DFT results

Within r2SCAN+rVV10, a single Ru adatom at a type-A step edge (square microfacet) of Ru(0001) with every third edge atom replaced by Cu (remark: this method missed its lab check on barriers; the slab's magnetism may be an artefact; the added element's arrangement is assumed) is found to have a diffusion barrier for hopping along the lower step edge of 1.337 eV, a step-descent barrier by hopping, from the upper step edge of 0.867 eV and an energy barrier for an adatom at the upper step edge to descend by exchange with a step-edge atom of 0.425 eV.

a single Ru adatom at a close-packed step of Ta(110) was studied in r2SCAN+rVV10 (remark: this method missed its lab check on barriers; the slab's magnetism may be an artefact), where its diffusion barrier for hopping along the lower step edge equals 0.545 eV.

a single Ir adatom at an A step (with a square microfacet), with Si in every second site of its edge, of Ir(111) was studied in RPBE (remark: the same calculation in r2SCAN+rVV10 missed its lab check on barriers; the added element's arrangement is assumed), where its diffusion barrier for hopping along the lower step edge equals 1.240 eV, its step-descent barrier by hopping, from the upper step edge equals 0.228 eV and its energy barrier for an adatom at the upper step edge to descend by exchange with a step-edge atom equals 0.092 eV.

a single Cu adatom at a B step (with a triangular microfacet), with Bi in every second site of its edge, of Cu(111) was studied in PBEsol (remark: the same calculation in r2SCAN+rVV10 missed its lab check on barriers; the adatom is metastable, as it's lower once it enters or rearranges the surface; it may sink or react before it hops; the adatom is partly embedded, or the surface buckles under it; the added element's arrangement is assumed), where its diffusion barrier for hopping along the lower step edge equals 0.227 eV.